Calculated properties

BiY3O4I4 (space group Pmm2) by DFT (PBEsol) → density 6.10 g/cc
yttrium oxybromide (space group P4/nmm), (001) surface plane by DD-RSH-CAM, with the vacuum from r²SCAN+rVV10 → ionization energy (IE) calculated with the DD-RSH-CAM hybrid functional 8.64 eV, DD-RSH-CAM electron affinity 1.78 eV
Os2CaB2 (space group Fddd) by r2SCAN meta-GGA → enthalpy of formation -0.30 eV/atom
Cl|Si5|H at +1.5% strain with 24×10¹² holes per cm² by our DFT code (LDA, charged gate) → Stark shift of the band gap -2 meV, V_G -3.04 V, capacitance-equivalent thickness (CET) 1.50 nm
CsRh2P2 (space group I4/mmm), (001) surface, another cut by r2SCAN meta-GGA → surface energy 0.62 J m⁻²
NV⁻ defect with cap-site Si and back-site Si in diamond strained by (0%, 0%, −1%) at 1.15% ¹³C and 10% ²⁹Si abundance by VASP (HSE06) and PyCCE → isotropic part of the ¹³C hyperfine tensor at C1 124 MHz, nuclear spin memories per defect 0.504, Ramsey decay time 2.14 µs
actinium trihydride (space group Fm-3m), (110) surface plane by r²SCAN+rVV10 → surface energy 0.97 J m⁻²
Ta2TiO7 (space group I-4m2) by r²SCAN+rVV10 → density 6.65 g/cc, energy relative to the most stable decomposition products 34 meV per atom, energy of cohesion 7.33 eV/atom
ScGa2 (space group Imma), (112) surface by DFT (PBE) → surface energy 0.97 J m⁻²
MgPbI4 (space group P2/m), (100) surface plane by r²SCAN+rVV10 → surface energy 0.09 J m⁻²
La–GaAs(110) junction with 2 ML of MgS inserted at the interface by our DFT code (r²SCAN) → Schottky barrier to the conduction band 1.43 eV
brucite-type zinc hydroxide by HSE06 hybrid DFT → calculated smallest valence-to-conduction band separation at the same k-point 4.90 eV